cubic ordered Na0.625Li0.375 in Im-3m, no. 229, magnesium atom occupying a sodium lattice site (MgNa) (next to 8 Na), substitution level 1/20; HSE12s; electronic density of states near the Fermi level (within about 0.4 eV): 0.465 states/eV per atom
tetragonal Ta8W in I4/mmm, no. 139, neutral vacant tantalum site (VTa) (14-fold site), supercell size: 27 atoms; DFT (r2SCAN); electronic density of states near the Fermi level (within about 0.4 eV): 1.166 states/eV per atom
InBPAs in Pmm2; r2SCAN+D3(BJ)-ATM+SOC; electronic density of states near the Fermi level (within about 0.4 eV): 0.059 states/eV per atom
tetragonal MgAgZn2 in I4/mmm, no. 139, gold atom occupying a zinc lattice site (AuZn), substitution level 1/16; r2SCAN+SOC; electronic density of states near the Fermi level (within about 0.4 eV): 0.261 states/eV per atom
rhombohedral Ru2IrCo2 in R3m, no. 160, gold atom occupying a cobalt lattice site (AuCo) (next to 6 Co and 6 Ru), Au doping level: 12.5%; DFT (r2SCAN); electronic density of states near the Fermi level (within about 0.4 eV): 1.095 states/eV per atom; spin polarization P close to the Fermi level: -16.06 %; net spin magnetic moment per cell: 16.79 μB; maximum spin magnetic moment on a single atom: 2.015 μB
NbRu2Ni in P4/mmm, Ta substituting for Nb, 1 in 8; HSEsol; electronic density of states near the Fermi level (within about 0.4 eV): 0.562 states/eV per atom
rhombohedral Sr2PtAl in R3m, no. 160, neutral strontium interstitial (Sr_i), supercell size: 28 atoms; SG4; electronic density of states near the Fermi level (within about 0.4 eV): 0.828 states/eV per atom
BiSbAs2 in Pm, Ge substituting for As (next to 2 Bi and 4 Sb), 1 in 16; hybrid DFT (HSE06); electronic density of states near the Fermi level (within about 0.4 eV): 0.134 states/eV per atom
monoclinic Pd8Sn3Pb in Pm, no. 6; DFT (r2SCAN); electronic density of states near the Fermi level (within about 0.4 eV): 0.347 states/eV per atom
hexagonal Be2Hf in P6/mmm, no. 191, lithium atom occupying a beryllium lattice site (LiBe), substitution level 1/24; DFT (r2SCAN); electronic density of states near the Fermi level (within about 0.4 eV): 0.524 states/eV per atom
trigonal Mn2Ga2S5 in P-3m1, no. 164; rVV10 (remark: not the ground state; doubtful: the moment doesn't fit the electron count, so bands are partly filled on this k-mesh); electronic density of states near the Fermi level (within about 0.4 eV): 0.284 states/eV per atom; spin polarization P close to the Fermi level: 6.25 %; maximum spin magnetic moment on a single atom: 4.188 μB
MoSi2-type Ti2Pd, lanthanum atom occupying a titanium lattice site (LaTi), La doping level: 10%; DFT (PBEsol); electronic density of states near the Fermi level (within about 0.4 eV): 0.900 states/eV per atom
Sc12InAl3 in P4/mmm, Tl substituting for Al (site 2 of 2), 1 in 6; DFT (PBEsol); electronic density of states near the Fermi level (within about 0.4 eV): 1.334 states/eV per atom
tetragonal La10Co2InSn in I4/mmm, no. 139; WC; electronic density of states near the Fermi level (within about 0.4 eV): 1.207 states/eV per atom
tetragonal Fe5GaAl2 in I4/mmm, no. 139, neutral vacant gallium site (VGa), supercell size: 32 atoms; DFT (PBEsol); electronic density of states near the Fermi level (within about 0.4 eV): 1.021 states/eV per atom; spin polarization P close to the Fermi level: -22.63 %; net spin magnetic moment per cell: 23.52 μB; maximum spin magnetic moment on a single atom: 2.353 μB
tetragonal MgCoGe in P4/nmm, no. 129; LAK; electronic density of states near the Fermi level (within about 0.4 eV): 0.450 states/eV per atom